Calculated properties

## monoclinic In6Te3Se2S in #8
SevenNet-l3i5+D3(BJ) (machine-learned potential) results
atomic volume: 29.1 Å³/atom